{"compound": "Li5ReO6", "space_group": "#12", "method": "HSE12s", "theoretical widest DOS gap near the Fermi level E_F [eV]": 3.949, "theoretical occupied-unoccupied gap [eV]": 3.949}